Relaxed structures from a DFT study of the gas-phase ligand exchange TaHBr4 + BH3 → TaH2Br3 + BH2Br

They can include metastable forms and fragments. Learned potentials proposed many of the starting structures.

An intermediate (1 B, 4 Br, 4 H and 1 Ta atoms, singlet), relaxed in ωB97X-D3(BJ):
10
pbc="F F F"
Ta 0.318 -0.438 0.64
Br 2.184 -1.668 -0.372
Br -0.902 -1.089 -1.685
Br 1.053 1.577 1.777
Br 0.402 -1.804 2.657
H -1.339 -0.825 0.946
B -0.495 0.836 -1.148
H -1.018 0.868 0.009
H 0.738 0.847 -0.991
H -0.94 1.695 -1.834
